Relaxed structures from a DFT study of interstitial H in amorphous InGaZnO4

They can include metastable forms and reference structures, such as a clean host or a free molecule. Learned potentials proposed many of the starting structures, and made any amorphous part.

A periodic cell (Ga24HIn24O96Zn24, charge +1), relaxed in r2SCAN:
169
Lattice="12.747 0 0 0 12.747 0 0 0 12.747" pbc="T T T"
O 2.62 4.352 0.004
In 8.652 1.834 0.099
O 6.785 2.972 0.062
In 7.045 10.202 0.137
O 9.919 3.471 0.209
O 3.821 7.037 0.204
O 6.799 5.773 0.285
O 8.254 12.341 0.263
Zn 5.086 2.053 0.475
Ga 9.999 11.569 0.544
O 5.986 8.402 0.551
O 9.055 9.692 0.636
In 3.358 11.633 0.633
O 11.32 0.118 0.681
O 10.727 7.37 0.71
In 0.189 3.206 0.783
O 1.005 6.729 1.091
H 11.27 8.062 1.14
O 1.514 12.586 1.119
Zn 3.901 8.732 1.287
O 12.497 10.2 1.401
O 3.959 0.828 1.474
Zn 6.929 7.147 1.667
Zn 3.388 4.036 1.75
Zn 6.745 4.264 1.754
Zn 10.137 3.995 2.021
Zn 12.453 12.181 2.138
O 8.155 1.778 2.169
O 1.789 2.961 2.192
O 5.094 3.274 2.152
Ga 2.2 1.129 2.337
O 11.602 2.718 2.339
O 7.025 10.432 2.335
O 3.884 10.469 2.402
O 9.669 11.519 2.502
In 7.795 12.526 2.471
O 11.333 5.452 2.647
Ga 10.263 6.895 2.73
O 8.453 7.379 2.748
In 8.943 9.495 2.812
O 8.355 4.476 2.877
O 3.44 7.816 2.976
In 1.511 6.867 3.08
O 10.905 8.559 3.097
Ga 12.417 9.573 3.126
Zn 5.102 1.615 3.237
O 6.159 6.066 3.18
Ga 5.474 10.691 3.313
O 0.613 0.841 3.425
O 3.01 5.195 3.372
O 5.918 12.497 3.597
Ga 4.442 6.435 3.679
O 12.02 11.169 3.922
O 3.244 1.53 3.961
Ga 11.964 2.115 4.035
O 1.128 8.818 3.962
In 8.39 2.615 4.108
Zn 2.994 9.642 4.145
Ga 7.914 5.914 4.177
In 2.315 3.452 4.502
O 8.387 0.33 4.572
In 10.09 11.775 4.626
In 11.512 5.123 4.715
O 9.782 6.454 4.719
O 5.127 9.55 4.692
O 6.43 2.074 4.842
O 10.266 3.309 4.792
O 0.54 6.288 4.851
O 8.959 9.89 4.855
Zn 0.441 12.36 4.913
O 0.28 3.42 5.003
O 2.38 11.502 4.991
O 11.288 0.79 5.131
Ga 6.663 0.24 5.396
Ga 3.234 0.346 5.389
O 4.503 6.904 5.441
O 7.621 4.549 5.502
O 3.938 3.66 5.802
O 7.406 7.208 5.79
Ga 5.778 8.232 5.815
Zn 5.857 3.594 5.872
In 9.52 8.208 6.011
O 4.868 12.657 6.034
In 0.587 7.915 6.134
O 11.558 8.939 6.117
O 2.228 1.336 6.581
Zn 9.642 3.805 6.646
Zn 3.748 5.552 6.561
O 2.267 9.069 6.621
O 10.164 11.681 6.749
Zn 1.881 10.904 6.818
O 0.204 12.012 6.823
O 11.435 4.905 6.869
Ga 0.219 3.825 7.034
O 1.92 4.546 7.042
Ga 7.326 5.701 7.092
Zn 11.734 10.522 7.133
O 7.139 12.238 7.1
In 10.894 0.864 7.272
O 5.638 4.952 7.355
O 9.285 2.098 7.539
O 5.557 8.836 7.52
O 12.556 2.126 7.592
Ga 8.609 11.32 7.684
In 3.177 2.861 7.798
O 8.419 9.478 7.8
O 10.135 7.202 7.935
Ga 1.075 0.606 7.967
O 8.661 4.763 8.049
In 5.208 12.363 8.047
O 3.45 6.796 8.19
In 3.627 8.901 8.233
O 0.327 7.175 8.26
O 4.772 1.673 8.359
O 2.263 11.924 8.439
Ga 11.585 5.976 8.503
O 7.029 6.802 8.762
Zn 9.993 8.95 8.871
O 0.129 4.491 8.992
O 11.649 9.954 9.037
In 1.824 5.719 9.059
O 11.977 0.319 9.221
In 5.109 5.899 9.176
O 4.652 10.682 9.189
O 1.808 1.83 9.294
In 6.823 8.912 9.277
O 9.389 11.756 9.299
In 8.718 2.852 9.409
O 3.451 4.332 9.358
In 8.914 6.304 9.584
Zn 0.28 8.579 9.701
O 2.158 9.352 9.737
In 12.582 2.486 9.886
O 6.689 3.319 9.93
Ga 5.557 1.921 10.008
Ga 11.226 11.553 10.009
O 6.099 0.145 10.057
O 10.684 3.127 10.139
Ga 2.067 11.195 10.121
O 10.907 6.019 10.292
O 8.874 8.289 10.403
O 5.077 7.899 10.49
Zn 8.07 12.279 10.629
O 6.958 10.464 10.743
Ga 5.178 11.444 10.832
O 8.585 1.357 10.866
O 1.931 6.732 10.925
Zn 2.541 1.312 11.038
O 8.633 4.773 10.975
O 5.3 5.256 11.143
O 0.486 11.329 11.098
Zn 3.708 4.029 11.225
Zn 3.166 8.367 11.21
O 3.248 12.19 11.172
O 4.294 2.166 11.392
Ga 10.54 4.414 11.449
O 12.325 8.404 11.521
Ga 6.937 4.363 11.588
O 10.529 10.906 11.597
O 0.719 1.917 11.84
In 10.24 8.823 11.868
Ga 5.486 6.921 12.135
Zn 0.151 0.076 12.315
O 12.257 4.689 12.257
Zn 12.319 6.605 12.365
Zn 0.669 9.783 12.539
Ga 2.254 6.138 12.641
O 2.66 9.647 12.655
O 5.304 11.335 12.651

A periodic cell (Ga24HIn24O96Zn24, charge +1), relaxed in HSE06:
169
Lattice="12.747 0 0 0 12.747 0 0 0 12.747" pbc="T T T"
O 2.674 4.373 -0.001
In 8.643 1.843 0.097
O 6.787 2.974 0.056
In 7.034 10.196 0.128
O 9.906 3.471 0.207
O 3.819 7.06 0.165
O 6.78 5.765 0.287
O 8.252 12.355 0.266
Zn 5.074 2.06 0.47
O 6.003 8.393 0.547
Ga 9.988 11.584 0.531
O 9.045 9.711 0.62
In 3.369 11.634 0.628
O 11.328 0.102 0.68
O 10.644 7.356 0.68
In 0.17 3.188 0.77
O 1.035 6.703 1.117
O 1.544 12.608 1.096
H 11.088 8.047 1.209
Zn 3.9 8.73 1.28
O 12.583 10.229 1.433
O 3.977 0.816 1.493
Zn 6.739 4.256 1.749
Zn 6.938 7.128 1.667
Zn 3.365 4.036 1.772
Zn 10.134 4.009 2.011
O 5.084 3.27 2.14
Zn 12.478 12.168 2.126
O 8.156 1.772 2.164
O 1.77 2.95 2.153
Ga 2.208 1.14 2.326
O 11.602 2.727 2.338
O 7.029 10.441 2.325
O 3.901 10.468 2.4
O 9.665 11.519 2.495
In 7.803 12.526 2.467
O 11.306 5.465 2.668
Ga 10.225 6.886 2.821
O 8.433 7.399 2.781
In 8.943 9.506 2.79
O 8.341 4.481 2.89
O 3.437 7.795 2.965
O 10.913 8.56 2.988
In 1.516 6.864 3.101
Ga 12.425 9.57 3.128
Zn 5.096 1.616 3.237
O 6.148 6.069 3.195
Ga 5.487 10.69 3.313
O 0.62 0.825 3.408
O 3.002 5.183 3.411
O 5.934 12.493 3.598
Ga 4.435 6.432 3.694
O 12.008 11.152 3.934
O 3.232 1.555 3.969
Ga 11.99 2.101 4.013
O 1.131 8.811 3.963
In 8.4 2.609 4.087
Zn 2.989 9.66 4.112
Ga 7.882 5.913 4.194
O 8.394 0.325 4.559
In 2.327 3.46 4.562
In 10.091 11.774 4.614
In 11.514 5.099 4.719
O 9.781 6.461 4.733
O 5.139 9.548 4.689
O 6.455 2.081 4.836
O 10.246 3.315 4.796
O 0.514 6.304 4.849
O 9 9.873 4.829
Zn 0.44 12.347 4.9
O 0.286 3.411 4.989
O 2.393 11.515 4.993
O 11.286 0.796 5.11
Ga 6.672 0.249 5.384
Ga 3.239 0.361 5.391
O 4.499 6.906 5.447
O 7.615 4.567 5.523
O 3.96 3.648 5.837
O 7.4 7.216 5.802
Ga 5.77 8.234 5.824
Zn 5.876 3.593 5.889
In 9.516 8.212 6.019
O 4.876 12.688 6.034
In 0.575 7.91 6.149
O 11.556 8.93 6.119
O 2.236 1.336 6.591
Zn 3.772 5.548 6.586
Zn 9.626 3.805 6.651
O 2.234 9.068 6.656
O 10.157 11.695 6.736
Zn 1.881 10.913 6.811
O 0.199 12.012 6.809
O 11.44 4.896 6.863
Ga 0.218 3.819 7.045
O 1.922 4.518 7.016
Ga 7.331 5.713 7.11
Zn 11.721 10.526 7.127
O 7.143 12.241 7.086
In 10.9 0.868 7.245
O 5.646 4.976 7.379
O 5.543 8.819 7.534
O 9.311 2.099 7.562
O 12.555 2.118 7.583
Ga 8.611 11.327 7.677
In 3.175 2.853 7.816
O 8.416 9.488 7.791
O 10.128 7.2 7.92
Ga 1.067 0.599 7.961
In 5.229 12.379 8.037
O 8.659 4.766 8.06
O 3.439 6.8 8.201
In 3.616 8.902 8.233
O 0.323 7.162 8.264
O 4.767 1.668 8.377
O 2.23 11.917 8.444
Ga 11.582 5.97 8.491
O 7.044 6.813 8.773
Zn 9.99 8.942 8.863
O 0.142 4.477 8.977
O 11.645 9.949 9.031
In 1.82 5.714 9.062
O 11.966 0.312 9.204
In 5.109 5.938 9.176
O 4.637 10.712 9.159
O 1.797 1.828 9.288
O 3.446 4.342 9.345
In 6.835 8.906 9.269
O 9.381 11.743 9.295
In 8.742 2.843 9.423
In 8.922 6.301 9.586
Zn 0.281 8.567 9.721
O 2.168 9.351 9.744
In 12.576 2.47 9.87
O 6.72 3.291 9.941
Ga 5.57 1.914 10.013
Ga 11.217 11.547 9.995
O 6.108 0.139 10.055
Ga 2.068 11.193 10.122
O 10.697 3.119 10.16
O 10.901 5.993 10.258
O 8.897 8.283 10.399
O 5.093 7.898 10.483
Zn 8.071 12.283 10.623
O 6.944 10.445 10.733
Ga 5.176 11.438 10.811
O 8.604 1.355 10.875
O 1.937 6.722 10.918
Zn 2.543 1.312 11.027
O 8.639 4.784 10.981
O 5.332 5.265 11.116
O 0.491 11.329 11.093
Zn 3.74 4.042 11.21
Zn 3.169 8.362 11.213
O 3.249 12.19 11.165
O 4.299 2.17 11.383
Ga 10.547 4.418 11.452
O 12.322 8.399 11.544
Ga 6.949 4.359 11.582
O 10.533 10.907 11.592
O 0.702 1.924 11.825
In 10.241 8.829 11.867
Ga 5.493 6.923 12.128
Zn 0.156 0.076 12.311
O 12.238 4.705 12.297
Zn 12.292 6.625 12.492
Zn 0.673 9.789 12.537
Ga 2.26 6.137 12.631
O 5.299 11.32 12.628
O 2.672 9.659 12.655
